Simulation summary

wurtzite-type Al0.75Sc0.25N containing 2.08 at.% substitutional phosphorus on an anion basis (unstressed, one Al36Sc12PN47 SQS, uniform polarity inversion across the flat-layer hexagonal state) was studied in r2SCAN+rVV10 (remark: this method missed its lab check; real films switch at far lower fields), where its intrinsic coercive field for forward switching, from the steepest slope of the energy path equals 19.2 MV/cm and its intrinsic coercive field from max. dE/dP along the path, backward switching equals 18.6 MV/cm. Within r2SCAN, the H–Sn complex (H_i–Sn_Hf) in monoclinic hafnium dioxide (P21/c) (spin state with total moment 0 μB for defect charge +1 and 1 μB for defect charge 0) (remark: one charge is never the lowest (negative U)) is found to have a total mass-weighted distortion ΔQ (+1/0) of 1.98 amu^½ Å and a maximum atomic displacement between charge states +1 and 0 of 0.16 Å. Within LDA on r2SCAN+rVV10 geometries, a free-standing (0001) film of 6 cation layers cut from hexagonal (P-3m1) La2O3 (indexed on a 3.9 × 3.9 × 6.1 Å cell, 2×2 cell, bare, doped with 1 Al for La per 53 Å² cell, dopants in the middle layers) (remark: not checked against measurements) is found to have a solution energy (taking up corundum and giving off hexagonal La2O3) of 1.631 eV per Al and an absolute change in vacuum-level offset upon doping of 0.50 eV. oxygen vacancy (V_O) in the vicinity of the GeO2/Ge(001) interface (0.6 Å into the amorphous GeO2 from interface 1, total charge 0, reaction: among the atoms of Ge-Ge + HCl, a step that breaks Ge-Ge and O-H and forms Ge-Cl, Ge-O, Ge-H and Ge-O) was studied in RPBE (remark: one path at one site in one model; a more direct path may be much lower; may include a change elsewhere in the stack; not checked against measurements), where its apparent activation energy relative to the separated neutral site and gas-phase HCl equals 1.91 eV.